HSE06-D3(BJ)//r²SCAN+rVV10 gives the reaction O-H* + SiF4 → O-SiF3* + HF (first ligand exchange) on α-cristobalite SiO2(101) with 4.9 single silanols per nm² (1.63 nm² cell) a lowest unoccupied energy level of the product slab with respect to vacuum, without any gaseous by-product of -1.51 eV.